Calculated properties

When Ga2Al3Sb5 (Imm2) is calculated with r2SCAN+rVV10, the bulk modulus is 57 GPa.
When TaVC (P3m1) is calculated with DFT-r2SCAN, the bulk modulus is 250 GPa.
We ran DFT-r2SCAN on KBaMnUO6 (P4/nmm) and found that its bulk modulus is 110 GPa.
When Ho5Tm3Ir2Ga2 (F-43m) is calculated with DFT-r2SCAN, the bulk modulus is 73 GPa.
When HfRuIrIn (P42/mmc) is calculated with DFT-r2SCAN, the bulk modulus is 213 GPa.
When ZrNiSb (Pnma) is calculated with DFT-r2SCAN, the bulk modulus is 145 GPa.
We ran r2SCAN+rVV10 on Cr2ZrTe4 (Cm) and found that its bulk modulus is 49 GPa.
We ran r2SCAN+U on Sr16Co7AuMo8O48 (P-1) and found that its bulk modulus is 142 GPa.